{"compound": "aqueous cleavage of the Si-O bond of Si((CH2)3NH2)(OH)2-OSiH3 (a cluster model of a low-k film or a silane's monolayer) by OH⁻", "system": "extra explicit waters: 3, etchant: 1 M, mechanism: associative", "method": "PBE0-D3(BJ)/SMD//B3LYP-D4", "remark": "this method missed its lab check", "Δ‡G at 25 °C (greatest increase from the reactants or any preceding local minimum) [kJ mol⁻¹]": 69.5, "log10 of the pseudo-first-order Eyring rate constant per bond in s⁻¹ at 25 °C and 1 mol/L etchant": 0.6}
{"compound": "Si", "system": "substitutional Te adjacent to substitutional Ga, charge +1, atom: Te with 3 Si at 2.60 Å and 1 Ga at 2.72 Å, part of the defect", "method": "r2SCAN ΔSCF", "remark": "such values missed their lab check, which had only other elements; one k-point can split like atoms by about 0.3 eV", "Te 3d core-level binding energy shift relative to substitutional Te on the Si site in charge state +2 [eV]": -0.59, "initial-state contribution to the Te 3d core-level shift relative to substitutional Te on the Si site in charge state +2 [eV]": -0.65, "final-state contribution to the Te 3d core-level shift relative to Te on the Si site in charge state +2 [eV]": 0.06}
{"compound": "Ta(NMe2)5 adsorbed on bare Rh(111)", "system": "coverage 1.01 per nm², reacted: split into TaC8H24N4 (on Rh) and C2H6N (on Rh), 1 Ta-N bond opened", "method": "rev-vdW-DF2", "remark": "the same calculation in r2SCAN+rVV10 missed its lab check; other products may be lower", "adsorption energy of the reacted state relative to the gas-phase molecule (negative if exothermic) [eV]": -2.31}
{"compound": "gas-phase dissociation InMe2(NH3) → InMe(NH3) + CH3", "method": "B2GP-PLYP-D3(BJ)//ωB97X-D3(BJ)", "remark": "not checked against measurements", "bond dissociation energy D_0 [eV]": 1.16}